BaCd2O3 (110) (Imm2)
functional: r2SCAN
surface energy σ: 0.8 J/m2